Simulation summary

According to DD-PBE0 on HSE06 geometries, antisite gallium on the zinc sublattice next to a nitrogen-on-oxygen substitution in IGZO [#10] (Ga and Zn ordered in rows, charge +1, spin 1/2, on the O site with 2 Ga and 2 Zn at a mean 2.03 Å, about Cs symmetry, nucleus: O with 2 Ga at 1.89 to 2.17 Å and 2 Zn at 1.96 to 1.99 Å, 2.79 Å from the atom with the most spin, mean of 2 alike) has an a_iso(¹⁷O) of -11.3 MHz, a uniaxial hyperfine constant b of the oxygen-17 nucleus (A∥ = a + 2b) of -5.51 MHz and a Voronoi spin population of the atom of 0.029 electrons.